| Formula | Symmetry | Case | Theory | Remark | Result |
|---|---|---|---|---|---|
| (101) surface of α-cristobalite SiO2 with 4.9 Q³ silanols per nm² | - | reaction In-O-H* + GaMe3 → In-O-GaMe2* + CH4 (next cycle's ligand exchange; following O-H* + InMe3 → O-InMe2* + CH4 and then O-InMe2* + H2O → O-InMe(OH)* + CH4 and then O-InMe(OH)* + H2O → O-In(OH)2* + CH4; the grafted In is bonded to one O and one OH of the surface), lateral cell size 1.63 nm² | r2SCAN+rVV10 | the saddle covers only a later part of the step; the starting surface has a lower form | TS bond length of the new H-C bond 1.41 Å; TS bond length of the new Ga-O bond 1.86 Å; TS bond length of the scissile O-H bond 1.25 Å; TS bond length of the scissile Ga-C bond 4.33 Å; lower limit on νi of the TS imaginary mode 1396 cm⁻¹ |
| cubic HfC | Fm-3m | fluorine trapped by the carbon vacancy, vacancy creation plus F insertion beside 6 Hf, HF dissociating to supply F and give off H2, removed C at the pure element's chemical potential | r2SCAN | not checked against measurements | heat of solution without zero-point correction -0.54 eV; E_sol (with ZPE) -0.61 eV |
| zinc-blende ZnS | F-43m | Ag(Zn)–Cl(S) pair, charge 0, atom: Cl with 3 Zn at 2.47 Å and 1 Ag at 2.83 Å, part of the defect | PBEsol ΔSCF on r2SCAN geometries | such values missed their lab check, which had only other elements | Cl 2p core-level binding energy shift relative to substitutional Cl on the S site in charge state +1 -0.53 eV |
| near-interface O interstitial at HfO2 on GaN(0001) | - | 5.4 Å into the GaN from interface 2, the N face, (000-1), of GaN against HfO2, bonded to 4 Ga at charge +2, bonded to 2 Ga + 1 N at charge 0 | HSE06 | one site in one model; includes a wider rearrangement of the stack; the defect moves or rebonds away from this site; this method missed its lab check; includes rebonding | 1D configuration coordinate offset ΔQ, charge states +2/0 20.2 amu^½ Å |